Th2NAsO (P2/m) by PBEsol => θD from the mean sound velocity 338.8 K